Task: estimate the PBEsol result for an ultrathin sheet of ZrSnSe₂S₂ (remark: doubtful).
Answer: work function φ 6.02 eV

Q: What does HSE06 give for an ultrathin sheet of ZrSnP₂Cl₂ (lattice fixed to that of ZrTiP₂Cl₂) (remark: doubtful: this k-mesh is coarse for a metal)?
A: The work function φ is 4.61 eV.

Q: What does PBE give for a sheet of ReSeTe (remark: doubtful)?
A: The work function φ is 3.47 eV.

Q: What does PBEsol give for an ultrathin sheet of VMoSeTe₃ (remark: doubtful)?
A: The work function φ is 5.09 eV.

Task: estimate the PBE result for an ultrathin sheet of HfNbS₄ (uniaxial ε = +1.2% along the shortest lattice translation).
Answer: work function φ 5.41 eV

Task: estimate the PBE result for an ultrathin sheet of PdNb₂S₆.
Answer: work function φ 5.64 eV

Q: What does PBE give for a sheet of MoReSe4?
A: The work function φ is 4.32 eV.

Q: What does LDA give for an ultrathin sheet of ZrSn₂Te₆?
A: The work function φ is 5.32 eV.

Task: estimate the PBE result for an ultrathin sheet of titanium(IV) selenide (lattice fixed to that of TiS₂).
Answer: work function φ 5.24 eV

Q: What does rSCAN give for an ultrathin sheet of Bi₃Se₄?
A: The work function φ is 4.70 eV.

Q: What does PBE give for an ultrathin sheet of iron monoselenide (remark: doubtful)?
A: The work function φ is 4.35 eV.

Q: What does r²SCAN give for an ultrathin sheet of AlVSe₄ (ε_biax = +1.5% in plane)?
A: The work function φ is 5.67 eV.

Task: estimate the PBE result for an ultrathin sheet of rhodium(IV) oxide (ε_biax = +2% in plane).
Answer: work function φ 6.94 eV

Task: estimate the rSCAN result for an ultrathin sheet of TaMoSe₃Te (ε_biax = +2% in plane) (remark: doubtful).
Answer: work function φ 5.65 eV

Task: estimate the PBEsol result for an ultrathin sheet of ZrSnSe₃Te (ε_biax = +3% in plane) (remark: doubtful).
Answer: work function φ 5.60 eV

Task: estimate the LDA result for an ultrathin sheet of manganese thiophosphate.
Answer: work function φ 4.64 eV

Task: estimate the PW91 result for an ultrathin sheet of HfMoTe₄ (ε_biax = +0.8% in plane) (remark: doubtful: the cells may differ in a second way, such as a distortion that only some of them made, so their differences needn't come from the stated change).
Answer: work function φ 5.20 eV

Q: What does RPBE+SOC give for a sheet of Pt3Se4Te2 (remark: doubtful)?
A: The work function φ is 4.62 eV.

Task: estimate the PBE result for an ultrathin sheet of NbW₂S₆ (ε_biax = -2% in plane).
Answer: work function φ 5.76 eV

Task: estimate the PBEsol result for an ultrathin sheet of GeGa₂Te₄.
Answer: work function φ 4.91 eV

Q: What does PBE give for an ultrathin sheet of TiSnSe₄ (ε_biax = -1.6% in plane)?
A: The work function φ is 5.68 eV.

Q: What does BLYP give for an ultrathin sheet of Zr₂VSe₆?
A: The work function φ is 5.28 eV.

Q: What does vdW-DF-cx give for an ultrathin sheet of TaW₂S₅Se (remark: doubtful)?
A: The work function φ is 5.86 eV.

Q: What does RPBE give for an ultrathin sheet of ZrSnSe₄ (ε_biax = +1.2% in plane)?
A: The work function φ is 5.95 eV.

Q: What does PBEsol give for an ultrathin sheet of HfVS₄?
A: The work function φ is 5.76 eV.

Task: estimate the PBEsol result for an ultrathin sheet of TaMoS₄.
Answer: work function φ 5.98 eV

Task: estimate the r²SCAN result for a sheet of In2Te3.
Answer: work function φ 5.65 eV

Task: estimate the PBE result for a sheet of MoReS4.
Answer: work function φ 4.47 eV

Q: What does rSCAN give for an ultrathin sheet of ZrSnSSe₃ (uniaxial ε = +1.2% along the shortest lattice translation)?
A: The work function φ is 6.31 eV.

Q: What does PBEsol give for an ultrathin sheet of WMoO₆ (ε_biax = -1.6% in plane) (remark: doubtful)?
A: The work function φ is 8.70 eV.

Q: What does PBE give for an ultrathin sheet of HfSTe (remark: doubtful)?
A: The work function φ is 4.73 eV.

Q: What does r²SCAN give for an ultrathin sheet of WNbTe₄?
A: The work function φ is 5.07 eV.